First-principles data

crystal  case  theory  remark  log10[uptake rate on W(110) / uptake rate on Si$_3$N$_4$] at 250 °C  log10[uptake rate on W(110) / uptake rate on Si$_3$N$_4$] at 400 °C  log10[uptake rate on W(110) / uptake rate on Si$_3$N$_4$] at 550 °C
adsorbate-free W(110) against non-crystalline Si$_3$N$_4$ with 4.3 NH$_2$ and 4.3 NH per square nanometre  initial uptake of MoCl5 after the inhibitor (dimethylamino)trimethylsilane (100 Pa; a layer with a one-molecule gap in each cell wherever it stays), precursor at 10 Pa  transition-state theory on optB88-vdW//r2SCAN+rVV10 (no better than guessing on published processes)  r2SCAN+rVV10 missed its lab check on sticking probabilities; first steps on ideal surfaces, not a film's selectivity; one patch of a glass that a learned potential made; the slab has a lower form; this approach missed its lab check on selectivity; uptake on Si3N4 may be too high; uptake on W(110) may be too high  0.0  0.0  0.4